- P_Si + H near the Si3N4/Si(001) interface, 1.2 Å into the Si from interface 1: HSE06 (remark: one site in one model; not checked against measurements) binding energy (positive if bound) relative to interstitial H 8.5 Å into the Si (Fermi level at the VBM of Si) 0.58 eV, binding energy (positive if bound) relative to interstitial H 8.5 Å into the Si (Fermi level at mid-gap of Si) 1.21 eV, binding energy (positive if bound) relative to interstitial H 8.5 Å into the Si (Fermi level at the CBM of Si) 1.80 eV